We ran r²SCAN on Ir(111)/Ru(0001) (coherent interface, interfacial solute: S) (one solute atom per 0.77 nm², with Ru strained 0.5% and 0.5% to fit a 1:1 surface-cell match at 0° rotation) (remark: not checked against measurements; an idealized interface, with no sites tried inside the Ru; the conductor would break within itself first) and found that its free-surface segregation energy from a substitutional site in bulk Ir (negative if bound) (solute on the Ru fracture surface) is -5.37 eV.

When Al-doped Ir(111)/bcc Ta(110) coincidence interface (one solute atom per 0.77 nm², with Ta strained 0.8% and -1.3% to fit a 6:5 surface-cell match at 19.5° rotation) is calculated with r²SCAN (remark: not checked against measurements; an idealized interface, with no sites tried inside the Ta; the conductor would break within itself first), the free-surface segregation energy from a substitutional site in bulk Ir (negative if bound) (solute on the Ir fracture surface) is -0.40 eV.

When interfacial Th at coincident Ir(111)/w-AlN(000-1) (N-terminated) (solute coverage 1 atom per 0.77 nm², 4:3 coincidence cell, 30° rotation, AlN strained 1% and 1%) is calculated with r²SCAN (remark: not checked against measurements; an idealized interface, with no sites tried inside the AlN; includes a transfer of charge that parted faces wouldn't have), the free-surface segregation energy from a substitutional site in bulk Ir (negative if bound) (solute on the AlN fracture surface) is -7.13 eV.

When Th at the Ir(111)/β-Si3N4(0001) coincidence interface (solute coverage 1 atom per 1.60 nm², 25:3 coincidence cell, 30° rotation, Si3N4 strained 3.2% and 3.2%) is calculated with r²SCAN (remark: not checked against measurements; an idealized interface, with no sites tried inside the Si3N4), the free-surface segregation energy from a substitutional site in bulk Ir (negative if bound) (solute on the Ir fracture surface) is -4.60 eV.

When fcc Ir Σ3(112)[1-10] symmetrical tilt grain boundary with Cl solute (Γ = 1/0.72 atoms/nm²) is calculated with r²SCAN (remark: not checked against measurements), the free-surface segregation energy from a substitutional site in bulk Ir (negative if bound) (solute at its most stable site on either fracture surface) is -7.06 eV.

We ran r²SCAN on aluminum at the coincidence-lattice interface of iridium (111) with the titanium-terminated (111) face of TiN (solute coverage 1 atom per 1.02 nm², 16:13 coincidence cell, 13.9° rotation, TiN strained 0.8% and 0.8%) (remark: not checked against measurements; an idealized interface, with no sites tried inside the TiN; the conductor would break within itself first) and found that its free-surface segregation energy from a substitutional site in bulk Ir (negative if bound) (solute on the Ir fracture surface) is -0.54 eV.

We ran r²SCAN on Th at the Ir(111)/TaN(0001) coincidence interface with Ta-terminated WC-type TaN (solute coverage 1 atom per 1.02 nm², 16:13 coincidence cell, 13.9° rotation, TaN strained 2.7% and 2.7%) (remark: not checked against measurements; an idealized interface, with no sites tried inside the TaN; the host has moments that may be an artifact; the conductor would break within itself first) and found that its free-surface segregation energy from a substitutional site in bulk Ir (negative if bound) (solute on the TaN fracture surface) is -1.74 eV.